{"compound": "silicon (111) surface, fully hydrogen-terminated with one H per top Si atom, after adsorbing 5.2 HF per nm²", "system": "surface area of 1.15 nm² per cell", "method": "r2SCAN+rVV10", "remark": "a rebuilt layer, which a real surface needn't reach; from a provisional projection", "mean H-Si ICOHP (added H bonded to 1 Si) [eV]": -6.11, "mean H-Si bond order ICOBI (added H bonded to 1 Si)": 0.94}